Calculated properties

We ran HSE06 with spin–orbit coupling on an InxGa1−xAs (x = 0.6875)/In0.1875Al0.8125As0.5625Sb0.4375 heterostructure on a (001) In0.6875Ga0.3125As substrate and found that its electron barrier from the first layer into the second layer is 1.08 eV, its hole barrier from the first layer into the second layer is 0.0159 eV, its computed Eg(first layer) is 0.457 eV and its computed Eg(second layer) is 1.55 eV.

When a LaYO3/BiLuO3 heterostructure on a (001) LaYO3 substrate is calculated with a dielectric-dependent hybrid with spin–orbit coupling (remark: this method failed a lab check: barrier for electrons), the electron barrier from the first layer into the second layer is -2.47 eV.

We ran HSE06 with spin–orbit coupling on an InxGa1−xAs (x = 0.9375)/AlAs1−xSbx (x = 0.5625) heterostructure on a (001) InAs substrate and found that its electron barrier from the first layer into the second layer is 1.09 eV, its hole barrier from the first layer into the second layer is -0.0325 eV, its computed Eg(first layer) is 0.277 eV and its computed Eg(second layer) is 1.34 eV.

We ran HSE06 with spin–orbit coupling on an AlAs/InxGa1−xP (x = 0.125) heterostructure on a (110) AlAs0.0625P0.9375 substrate and found that its electron barrier from the first layer into the second layer is 0.584 eV, its hole barrier from the first layer into the second layer is 0.129 eV, its computed Eg(first layer) is 1.45 eV and its computed Eg(second layer) is 2.16 eV.

When an InxGa1−xAs (x = 0.75)/In0.1875Al0.8125As0.5Sb0.5 heterostructure on a (001) In0.625Al0.375As substrate is calculated with HSE06 with spin–orbit coupling, the electron barrier from the first layer into the second layer is 1.16 eV, the hole barrier from the first layer into the second layer is -0.0321 eV, the computed Eg(first layer) is 0.435 eV and the computed Eg(second layer) is 1.56 eV.

When a ZnO/CdxZn1−xO (x = 0.1875) heterostructure on a (0001) Cd0.25Zn0.75O substrate is calculated with HSE06 with spin–orbit coupling, the electron barrier from the first layer into the second layer is -0.382 eV, the computed Eg(first layer) is 2.47 eV and the computed Eg(second layer) is 1.97 eV.

We ran HSE06 with spin–orbit coupling on InAs/AlAs0.125Sb0.875 on In0.75Al0.25As(001) and found that its electron barrier from the first layer into the second layer is 1.21 eV, its hole barrier from the first layer into the second layer is -0.192 eV, its computed Eg(first layer) is 0.316 eV and its computed Eg(second layer) is 1.33 eV.

When an InxGa1−xSb (x = 0.25)/AlAs1−xSbx (x = 0.875) heterostructure on a (001) GaSb substrate is calculated with HSE06 with spin–orbit coupling, the electron barrier from the first layer into the second layer is 0.533 eV, the hole barrier from the first layer into the second layer is 0.575 eV, the computed Eg(first layer) is 0.400 eV and the computed Eg(second layer) is 1.51 eV.

When an AlxGa1−xAs (x = 0.25)/GaAs1−xSbx (x = 0.1875) heterostructure on a (001) GaAs substrate is calculated with HSE06 with spin–orbit coupling, the electron barrier from the first layer into the second layer is -0.183 eV, the hole barrier from the first layer into the second layer is -0.451 eV, the computed Eg(first layer) is 1.62 eV and the computed Eg(second layer) is 0.989 eV.

When a Si1−xGex (x = 0.8125)/Si1−xGex (x = 0.15625) heterostructure on a (001) Si substrate is calculated with HSE06 with spin–orbit coupling, the electron barrier from the first layer into the second layer is -0.255 eV, the hole barrier from the first layer into the second layer is 0.686 eV, the computed Eg(first layer) is 0.571 eV and the computed Eg(second layer) is 1.00 eV.

When a Si1−xGex (x = 0.125)/Si0.5Ge0.4375Sn0.0625 heterostructure on a (001) Si0.75Ge0.25 substrate is calculated with HSE06 with spin–orbit coupling, the electron barrier from the first layer into the second layer is 0.191 eV, the hole barrier from the first layer into the second layer is -0.469 eV, the computed Eg(first layer) is 0.997 eV and the computed Eg(second layer) is 0.719 eV.

We ran HSE06 with spin–orbit coupling on an InxGa1−xAs (x = 0.1875)/In0.4375Al0.1875Ga0.375As heterostructure on a (001) GaAs substrate and found that its electron barrier from the first layer into the second layer is 0.0151 eV, its hole barrier from the first layer into the second layer is 0.0239 eV, its computed Eg(first layer) is 1.03 eV and its computed Eg(second layer) is 1.07 eV.

We ran HSE06 with spin–orbit coupling on a Si1−xGex (x = 0.9375)/Si1−xGex (x = 0.5625) heterostructure on a (001) Si substrate and found that its electron barrier from the first layer into the second layer is -0.162 eV, its hole barrier from the first layer into the second layer is 0.397 eV, its computed Eg(first layer) is 0.498 eV and its computed Eg(second layer) is 0.733 eV.

We ran HSE06 with spin–orbit coupling on a Si1−xGex (x = 0.21875)/Ge1−xSnx (x = 0.03125) heterostructure on a (110) Si0.5Ge0.5 substrate and found that its electron barrier from the first layer into the second layer is 0.188 eV, its hole barrier from the first layer into the second layer is -0.776 eV, its computed Eg(first layer) is 0.988 eV and its computed Eg(second layer) is 0.400 eV.

We ran HSE06 with spin–orbit coupling on GaAs0.375Sb0.625/In0.1875Al0.8125As on InP(001) and found that its electron barrier from the first layer into the second layer is 0.206 eV, its hole barrier from the first layer into the second layer is 0.899 eV, its computed Eg(first layer) is 0.648 eV and its computed Eg(second layer) is 1.75 eV.

When an In0.375Ga0.625As0.8125Sb0.1875/Al0.5Ga0.5As0.25Sb0.75 heterostructure on a (001) InP substrate is calculated with HSE06 with spin–orbit coupling, the electron barrier from the first layer into the second layer is 0.893 eV, the hole barrier from the first layer into the second layer is -0.213 eV, the computed Eg(first layer) is 0.505 eV and the computed Eg(second layer) is 1.19 eV.